Simulation summary

DFT-LDA run on TaMoIr₂ (Cmmm) finished: formation energy per atom = -0.46 eV per atom
r2SCAN+SOC run on ordered ZnSe₀.₇₅Te₀.₂₅ (R3m) (remark: doubtful: it includes the strain energy of another functional's geometry) finished: formation energy per atom = -0.75 eV per atom
r²SCAN run on Ag₂CuAl (P4mm) finished: formation energy per atom = -0.06 eV per atom
PET-OMat-S (machine-learned potential) run on ZrPdAl₂ (Cmcm) finished: formation energy per atom = -0.72 eV per atom
SevenNet-l3i5 (machine-learned potential) run on CoAl₂Si (P6₃/mmc) finished: formation energy per atom = -0.49 eV per atom
HSE run on HfScCoNi (Amm2) finished: formation energy per atom = -0.25 eV per atom
TPSS run on Sr₃AsBi (Pmmn) (remark: doubtful: it includes the strain energy of another functional's geometry) finished: formation energy per atom = -1.09 eV per atom
DFT-LDA run on Ba3In4O9 (R-3) (remark: doubtful: it includes the strain energy of another functional's geometry) finished: formation energy per atom = -2.31 eV per atom
r²SCAN run on Li₂LaBiSe₂S₂ (P2/m) finished: formation energy per atom = -1.42 eV per atom
BLYP+D3 run on Rb2Cs2OBr2 (I4/mmm) finished: formation energy per atom = -1.98 eV per atom
DFT-LDA run on Ag2Al (P21/m) finished: formation energy per atom = -0.12 eV per atom
r2SCAN+SOC run on Zn4CuGaAs (P4/mmm) finished: formation energy per atom = 0.04 eV per atom